| compound | space group | case | functional | remark | result |
|---|---|---|---|---|---|
| amorphous In-Ga mixed oxide with a molar In-to-Ga ratio of 1:2 | - | In atom (neighbours O at 2.10, 2.10, 2.14 and 2.16 Å; H at 1.86 Å; nearest metal In at 3.10 Å; 1.86 Å from the defect) at interstitial H (charge -1; as H on metal; nearest metals In at 1.9 Å, In at 2.0 Å, Ga at 3.2 Å, Ga at 3.2 Å and In at 3.5 Å) | r2SCAN ΔSCF | not checked against measurements; a learned potential made the glass; usually not the lowest form at this charge; includes a lasting rearrangement of the glass; without the cell's charged background, about 0.2 eV higher per unit of positive charge | ΔE$_{B}$(In 3d) with respect to the pristine-film In average 0.25 eV |
| monoclinic ZrO2 | P21/c | Se on O's site, on the O site with 4 Zr neighbours at a mean 2.21 Å, net spin 0 μB at charge +6 and 1 μB at charge +5, in a metastable form at charge +6 | HISS | it has rearranged away from the named sites; one charge is never the lowest (negative U); an unsure charge correction; one vibration describes it poorly; such values missed their lab check | Huang–Rhys S of the final charge state +6 after a vertical transition at the geometry of charge state +5 85; effective vibrational energy ħΩ of the charge +6 state along the +6/+5 configuration coordinate 26 meV; Huang–Rhys S of the final charge state +5 after a vertical transition at the geometry of charge state +6 150; effective vibrational energy ħΩ of the charge +5 state along the +6/+5 configuration coordinate 21 meV |